Calculations on the (100) surface of V4N3 [I4/mmm] (8.1 Å film) with HISS yield a density of states within about 0.2 eV of the Fermi energy of 0.273 states/eV per atom. Calculations on a (100)-oriented TiTa2W8 surface [C2/m] (15.6 Å thick film) with LDA yield a density of states within about 0.2 eV of the Fermi energy of 0.739 states/eV per atom. With HISS, we obtain for a (100)-oriented Zr2ZnAl surface [I4/mmm] (6.4 Å thick film) a density of states within about 0.2 eV of the Fermi energy of 0.620 states/eV per atom. With rev-vdW-DF2, we obtain for HfNb2Se6 [C2/m] a density of states within about 0.2 eV of the Fermi energy of 0.563 states/eV per atom. Calculations on Au2Ag3 [R-3m] with SCAN+rVV10 yield a density of states within about 0.2 eV of the Fermi energy of 0.259 states/eV per atom. With r2SCAN, we obtain for the (010) surface of Mg2Ag3In [Cmmm] (20.8 Å film) a density of states within about 0.2 eV of the Fermi energy of 0.275 states/eV per atom. Calculations on the (110) surface of Ta5Ru [P4/mmm] (9.1 Å film) with r2SCAN yield a density of states within about 0.2 eV of the Fermi energy of 1.021 states/eV per atom. With HSE06, we obtain for the (100) surface of ZrPd2Au [I4/mmm] (8.1 Å film) a density of states within about 0.2 eV of the Fermi energy of 0.571 states/eV per atom. With r2SCAN, we obtain for a (110)-oriented FeSi-type PdAl surface (3.4 Å thick film) (remark: doubtful) a density of states within about 0.2 eV of the Fermi energy of 0.567 states/eV per atom. With MS-PBEl, we obtain for a (11-20)-oriented InGeTe2 surface [R-3m] (8.5 Å thick film) a density of states within about 0.2 eV of the Fermi energy of 0.235 states/eV per atom. Calculations on a (10-10)-oriented Sc2TiB6 surface [P6/mmm] (18.5 Å thick film) with HSE06 yield a density of states within about 0.2 eV of the Fermi energy of 0.249 states/eV per atom. With HSE06, we obtain for a (10-10)-cut slab of RuZn2Si (thickness: approx. 10 Å, indexing: ordered cell, substitution: Rh for outermost Ru) (remark: doubtful) a density of states within about 0.2 eV of the Fermi energy of 0.245 states/eV per atom. With WC, we obtain for a (10-10)-oriented MgZn2-type ScTc2 surface (13.5 Å thick film) a density of states within about 0.2 eV of the Fermi energy of 0.992 states/eV per atom. With HSE06, we obtain for a (010)-oriented Zr2CoSi surface [Pmc21] (5.3 Å thick film) a density of states within about 0.2 eV of the Fermi energy of 0.646 states/eV per atom. With HSEsol, we obtain for the (11-20) surface of NiAg2Cu4 [R3m] (4.0 Å film) (remark: doubtful) a density of states within about 0.2 eV of the Fermi energy of 0.207 states/eV per atom and a spin polarisation of the electronic states near the Fermi level of -6.42 %. With optB86b-vdW, we obtain for the (11-20) surface of Pd2AsTe [P-6m2] (4.0 Å film) (remark: doubtful) a density of states within about 0.2 eV of the Fermi energy of 0.759 states/eV per atom. With LDA, we obtain for a (010)-oriented Ca2N2S surface [C2/c] (7.7 Å thick film) a density of states within about 0.2 eV of the Fermi energy of 0.509 states/eV per atom. Calculations on a (110)-oriented ZrPtZnIn surface [F-43m] (6.9 Å thick film) with r²SCAN+SOC yield a density of states within about 0.2 eV of the Fermi energy of 0.594 states/eV per atom. With r2SCAN, we obtain for Nb4Ru5Ni [C2/m] a density of states within about 0.2 eV of the Fermi energy of 0.644 states/eV per atom. Calculations on the (001) surface of Pd3PtGe2 [C2/c] (5.7 Å film) with r2SCAN yield a density of states within about 0.2 eV of the Fermi energy of 0.484 states/eV per atom. With HSE06, we obtain for a (010)-oriented FeGaGe surface [Fddd] (6.4 Å thick film) a density of states within about 0.2 eV of the Fermi energy of 0.257 states/eV per atom, a spin polarisation of the electronic states near the Fermi level of -7.54 % and a highest spin magnetic moment among all atomic sites of 2.847 Bohr magnetons. Calculations on NiAu4 [I4/m] with PBEsol yield a density of states within about 0.2 eV of the Fermi energy of 0.488 states/eV per atom. With PBEsol, we obtain for In2Au2Sn [P-3m1] a density of states within about 0.2 eV of the Fermi energy of 0.362 states/eV per atom, a Hill shear modulus of 9.35 GPa, a VRH-averaged elastic modulus E of 26.84 GPa, a C11 of 82.93 GPa, a C12 of 61.03 GPa and a C13 of 65.66 GPa. Calculations on CaNiAsN [P4/nmm] with LDA yield a density of states within about 0.2 eV of the Fermi energy of 0.439 states/eV per atom. With r2SCAN, we obtain for a (10-10)-oriented MnFeAs surface [P-62m] (21.4 Å thick film) a density of states within about 0.2 eV of the Fermi energy of 0.368 states/eV per atom, a spin polarisation of the electronic states near the Fermi level of 33.60 % and a highest spin magnetic moment among all atomic sites of 3.754 Bohr magnetons. Calculations on a (100)-oriented BaVAs2O8 surface [C2/m] (4.1 Å thick film) with PBEsol yield a density of states within about 0.2 eV of the Fermi energy of 0.457 states/eV per atom, a spin polarisation of the electronic states near the Fermi level of 7.96 % and a highest spin magnetic moment among all atomic sites of 0.165 Bohr magnetons. Calculations on a (001)-oriented TiTaO4 surface [P2/c] (7.5 Å thick film) with PBEsol yield a density of states within about 0.2 eV of the Fermi energy of 0.461 states/eV per atom, a spin polarisation of the electronic states near the Fermi level of 70.21 % and a highest spin magnetic moment among all atomic sites of 0.703 Bohr magnetons. With vdW-DF-C09, we obtain for a (010)-oriented La2ZnIrO6 surface [P21/c] (11.5 Å thick film) a density of states within about 0.2 eV of the Fermi energy of 0.471 states/eV per atom, a spin polarisation of the electronic states near the Fermi level of -65.01 % and a highest spin magnetic moment among all atomic sites of 0.570 Bohr magnetons. Calculations on a (100)-oriented HfTaGe surface [I4/mmm] (7.7 Å thick film) with PBEsol yield a density of states within about 0.2 eV of the Fermi energy of 0.998 states/eV per atom. With r²SCAN+rVV10, we obtain for a (100)-oriented ZrCoSi surface [P4/nmm] (16.7 Å thick film) a density of states within about 0.2 eV of the Fermi energy of 0.683 states/eV per atom. Calculations on the (010) surface of U2SbAsSe2 [P21/m] (4.0 Å film) with LDA yield a density of states within about 0.2 eV of the Fermi energy of 2.758 states/eV per atom, a spin polarisation of the electronic states near the Fermi level of 99.73 % and a highest spin magnetic moment among all atomic sites of 2.243 Bohr magnetons. With HSE03, we obtain for a (110)-oriented La3FeC3 surface [Cmcm] (13.4 Å thick film) a density of states within about 0.2 eV of the Fermi energy of 0.279 states/eV per atom, a spin polarisation of the electronic states near the Fermi level of 20.77 % and a highest spin magnetic moment among all atomic sites of 1.799 Bohr magnetons.